First-principles data

At the rMS-RPBEl level, InBa₃O [Pm3̄m] shows a D(E) averaged from about 0.2 eV below to about 0.2 eV above EF of 0.975 states/eV per atom.